Computed values

amorphous tungsten-lanthanum (76 at.% W and 24 at.% La) was studied in r²SCAN (remark: a learned potential made the glass; the alloy has partly unmixed), where its ρ (Kubo-Greenwood, 300 K) equals 155 μΩ·cm.